Computed values

Formula	Symmetry	Case	Theory	Remark	Result	measured
CaAlSbO	P6_3mc	-	SOGGA11	-	m_e* 0.25 mₑ	-
RuNiCu4	P4/mmm	-	r2SCAN+rVV10	-	average volume per atom 12 Å³/atom	-
MnCuZn6	P4/mmm	-2% biaxial strain in the (001) plane	DFT-HSE06	-	calculated electronic band gap 0.0 eV	-
BaNiCu2	R3m	-	LDA (VWN)	-	average DOS within approximately ±0.2 eV of the Fermi level 0.564 states/eV per atom; average Fermi velocity 4.698 10⁵ m/s	-
Mg3Zn2S3Se2	Cm	-	r2SCAN+D4	-	average volume per atom 22 Å³/atom	-
PdNiSb	F-43m	-	MS2	-	formation energy per atom -0.3 eV per atom	-
Y3Sc2InN6	C2/m	-	r2SCAN0	-	calculated electronic band gap 2.6 eV	-
CuAuSn	R-3m	in the unit cell of CuInSn	DFT-r2SCAN	-	ρλ along the c-axis 14.13 10⁻¹⁶ Ω m²	-
B6N5Sb	Pmm2	-	MS0	-	average volume per atom 8 Å³/atom	-
CrCu3	Pm-3m	-	DFT-HSE06	-	magnetization M 0.0 Bohr magnetons per atom	-
Ta3N	P-6m2	-	DFT-r2SCAN	-	min. optical phonon freq. at Γ (imag. as negative) -62.41 1/cm	-
GaAlSb2	P2_1/m	-	DFT-r2SCAN	-	formation energy per atom -0.1 eV per atom	-
MgHg2S3	Cc	+3.6% [010] uniaxial strain, lateral dimensions fixed	B3PW91	-	calculated lowest direct bandgap 1.768 eV	-
CaTc2O8	P-3m1	-	HSE06+D3	doubtful: it relaxed to a cell whose proportions differ from the given one's by over 8%	calculated electronic band gap 4.9 eV	-
GaSbO4	P2/c	-	r2SCAN+D3(BJ)	doubtful: it includes the strain energy of another functional's geometry	formation energy per atom -1.8 eV per atom	-
IrNiSn4	P4/mmm	-	r2SCAN+rVV10	-	calculated electronic band gap 0.0 eV	-
YRhPO	P4/nmm	-	SevenNet-l3i5 (machine-learned potential)	without LO-TO splitting	highest Γ-point phonon frequency 525 1/cm	-
fcc Au	-	(111) in-plane biaxial strain of -3%	r2SCAN+rVV10	-	ρ_0λ within the basal plane 8.218 10⁻¹⁶ Ω m²; ρλ along the c-axis 8.629 10⁻¹⁶ Ω m²; mean in-plane normal stress in the tension-positive convention -6.926 GPa	-
HfZrO4	P-42_1m	in the unit cell of HfTiO4	DFT-HSE06	-	calculated electronic band gap 5.7 eV	-
HgGa4P4Se	R3m	-	MS0	-	m_e* 0.10 mₑ	-
Sr2IrNiO6	Fm-3m	-	DFT-r2SCAN	-	average volume per atom 12 Å³/atom	-
Ga2Si4O11	P-1	-	TASK	doubtful	directional harmonic mean hole mass ⟨1/m_h*⟩⁻¹ 6.865 mₑ	-
SrLaS2F	P4/nmm	-	DFT-r2SCAN	-	average volume per atom 24 Å³/atom	-
Au2GeSiS4	Fmm2	-	DFT-r2SCAN	-	min. optical phonon freq. at Γ (imag. as negative) -27.98 1/cm	-
CuAu-ordered Ga2PAs	-	-	DFT-PBEsol	-	calculated lowest direct bandgap 1.038 eV	GaP0.5As0.5 (alloy, F-43m): smallest direct gap 2.04 eV (polycrystal, 1e+17 carriers per cm³, 300 K, electroreflectance)
K2BaCdBiSb	I2_12_12_1	-	DFT-HSE06	-	average volume per atom 41 Å³/atom	-
SrCa5Ga4As8	C2	-	DFT-PBEsol	-	m_e* 0.31 mₑ	-
Mg2CdZn2S5	R3m	-	vdW-DF-cx	-	directional harmonic mean hole mass ⟨1/m_h*⟩⁻¹ 0.597 mₑ	-
Zr2Ru	I4/mmm	-	vdW-DF-cx	-	formation energy per atom -0.4 eV per atom	-
Au5BiF8	C2/m	-	DFT-r2SCAN	doubtful	relative permittivity ε_r (electronic contribution, averaged over directions) 6.691; zero-frequency electronic refractive index (directional average) 2.587	-
TiAsTe	C2/m	-	PBEsol+DMFT	-	largest long-lived d-shell local moment in the paramagnetic state 0.000 μ_B; largest instantaneous d-electron local moment 1.612 μ_B; quasiparticle mass enhancement 1.095	-
NiAlGe	F-43m	+2.4% uniaxial strain along [110]	rev-vdW-DF2	-	calculated electronic band gap 0.0 eV	-